Calculated properties

At the HSE06 level, an N vacancy with added F near the Al<sub>2</sub>O<sub>3</sub>/Al<sub>0.25</sub>Ga<sub>0.75</sub>N(0001) interface (1.5 Å into the Al0.25Ga0.75N from interface 1, the Ga face, (0001), of Al0.25Ga0.75N against Al2O3) (remark: one site in one model; not checked against measurements) shows a binding energy (positive if bound) relative to a free F atom (charge 0 before and after) of 5.29 eV.
According to HISS, near-interfacial V_O (F added) in Si<sub>4</sub>O<sub>5</sub>N<sub>2</sub>/Si(001) (1.5 Å into the amorphous Si4O5N2 from interface 1) (remark: one site in one model; the passivant doesn't stay bonded at the defect; not checked against measurements) has a binding energy (positive if bound) relative to a free F atom (Fermi level at the CBM of Si) of 4.54 eV.
At the r2SCAN level, an indium dangling bond with two As neighbours and one O neighbour plus an added F atom, near an Al<sub>2</sub>O<sub>3</sub>/InAs(001) (In-terminated) interface (0.5 Å into the InAs from interface 2, the lower cation-terminated (001) face of InAs against Al2O3) (remark: one site in one model; the site was built around H, so may be tight; a lower structure may be missing; the passivant also bonds to other atoms; includes a wider rearrangement of the stack; not checked against measurements) shows a binding energy (positive if bound) relative to a free F atom (charge 0 before and after) of 5.01 eV.
According to HSE06, an O vacancy with added F near the interface of amorphous SiO2 on amorphous InGaZnO4 (model 2) (5.7 Å into the amorphous SiO2 from interface 2) (remark: one site in one model; a lower state of another sort isn't counted; not checked against measurements) has a binding energy (positive if bound) relative to a free F atom (Fermi level at the VBM of amorphous InGaZnO4) of 4.09 eV and a binding energy (positive if bound) relative to a free F atom (Fermi level at mid-gap of amorphous InGaZnO4) of 5.41 eV.
According to HSE06, (V_O + F) near the interface of amorphous SiO<sub>2</sub> with overlying monoclinic HfO<sub>2</sub>(001) (2.5 Å into the monoclinic HfO2 from interface 1) (remark: one site in one model; not checked against measurements) has a binding energy (positive if bound) relative to a free F atom (charge +1 before and after) of 6.62 eV, a binding energy (positive if bound) relative to a free F atom (Fermi level at the VBM of monoclinic HfO2) of 3.02 eV, a binding energy (positive if bound) relative to a free F atom (Fermi level at mid-gap of monoclinic HfO2) of 5.86 eV and a binding energy (positive if bound) relative to a free F atom (Fermi level at the CBM of monoclinic HfO2) of 3.61 eV.
At the HISS level, an arsenic dangling bond with three Ga neighbours plus an added F atom, near the interface of a HfO<sub>2</sub> on GaAs(110) stack (0.9 Å into the GaAs from interface 1, the upper (110) face of GaAs against HfO2) (remark: one site in one model; the site was built around H, so may be tight; a lower structure may be missing; the passivant doesn't stay bonded at the defect; the defect moves or rebonds away from this site; not checked against measurements) shows a binding energy (positive if bound) relative to a free F atom (charge -1 before and after) of 3.93 eV, a binding energy (positive if bound) relative to a free F atom (Fermi level at the VBM of GaAs) of 4.00 eV, a binding energy (positive if bound) relative to a free F atom (Fermi level at mid-gap of GaAs) of 4.81 eV and a binding energy (positive if bound) relative to a free F atom (Fermi level at the CBM of GaAs) of 5.62 eV.
According to HISS, a Se vacancy with added F near the interface of h-BN on monolayer WSe2 (1.6 Å into the monolayer WSe2 from interface 1) (remark: one site in one model; includes a wider rearrangement of the stack; not checked against measurements) has a binding energy (positive if bound) relative to a free F atom (charge 0 before and after) of 4.15 eV, a binding energy (positive if bound) relative to a free F atom (charge -1 before and after) of 3.58 eV, a binding energy (positive if bound) relative to a free F atom (charge -2 before and after) of 3.70 eV, a binding energy (positive if bound) relative to a free F atom (Fermi level at the VBM of monolayer WSe2) of 4.87 eV, a binding energy (positive if bound) relative to a free F atom (Fermi level at mid-gap of monolayer WSe2) of 4.15 eV and a binding energy (positive if bound) relative to a free F atom (Fermi level at the CBM of monolayer WSe2) of 3.58 eV.
At the HISS level, Sn_In-F complex near the a-HfO<sub>2</sub>/a-In<sub>2</sub>O<sub>3</sub> interface (0.3 Å into the amorphous In2O3 from interface 1) (remark: one site in one model; includes a wider rearrangement of the stack; not checked against measurements) shows a binding energy (positive if bound) relative to a free F atom (Fermi level at the VBM of amorphous In2O3) of 4.09 eV and a binding energy (positive if bound) relative to a free F atom (Fermi level at mid-gap of amorphous In2O3) of 2.61 eV.